DFT results

DFT (r2SCAN) predicts that cubic PbZrO3 [Pm-3m] has an E_f of -2.65 eV per atom. DFT (r2SCAN) predicts that a random alloy of Ba1.5Sr0.5CuO3 [Immm] has an E_f of -2.21 eV per atom. r2SCAN+rVV10 gives a random mixed crystal of Cd0.875Mg0.125GeAs2 [I-42d] an E_f of -0.16 eV per atom. r2SCAN+rVV10 predicts that Ta1 Te4 V1 [P2/m] has an E_f of -0.44 eV per atom.